DFT results

LDA on r²SCAN+rVV10 geometries gives a shorted metal-ferroelectric-metal structure of Pca2_1 Hf0.5Zr0.5O2(001) with W(110) as top and bottom electrodes (8-cation-plane ordered-alloy film, bcc W electrodes strained to the film's in-plane lattice, abrupt monodomain model, P referenced to cubic fluorite, top electrode's interfacial plane replaced by Ta) (remark: not checked against measurements; such voltages were far off in lab checks, mostly with the wrong sign) a built-in voltage (top electron barrier minus bottom, at zero displacement field) of -0.30 V.
r²SCAN+rVV10 gives a shorted capacitor of polar (Pca21) Hf0.5Zr0.5O2 (001) between Si-ended CoSi2(001) electrodes (8 cation planes thick, ordered alloy, fluorite-type CoSi2 strained to fit the film, abrupt single-domain model, polarization counted from cubic fluorite, with 1/2 O added and 1/2 H added for each outermost cation at its top interface) (remark: not checked against measurements; the electrode is strained by up to 5.1%; an electrode reconstructed; electrons in the film probably pin an interface's barrier; such voltages were far off in lab checks, mostly with the wrong sign) a built-in voltage (top electron barrier minus bottom, at zero displacement field) of -0.11 V.
r²SCAN+rVV10 predicts that a parallel-plate capacitor of wurtzite-type Al0.67Sc0.33N(0001) with both Pt(111) plates grounded (8 cation planes thick, ordered alloy with zigzag chains of the rarer cation, fcc Pt strained to fit the film, abrupt single-domain model, with Ti in place of the metal of the electrode's first plane at its top interface) (remark: not checked against measurements; an electrode reconstructed; such voltages were far off in lab checks, mostly with the wrong sign) has a built-in voltage (top electron barrier minus bottom, at zero displacement field) of -1.25 V.
LDA on r²SCAN+rVV10 geometries predicts that a ferroelectric Pca2_1 Hf0.5Zr0.5O2(001) film sandwiched between Ta-terminated TaN(111) electrodes under short-circuit conditions (8 cation planes thick, ordered alloy, rock-salt TaN strained to fit the film, abrupt single-domain model, polarization counted from cubic fluorite, with 1/2 O removed and 1/2 N added for each outermost cation at its top interface) (remark: not checked against measurements; an electrode reconstructed; a band edge is near the Fermi level in r2SCAN+rVV10, so carriers may spill into the film; electrons in the film probably pin an interface's barrier; such voltages were far off in lab checks, mostly with the wrong sign) has a built-in voltage (top electron barrier minus bottom, at zero displacement field) of -0.49 V.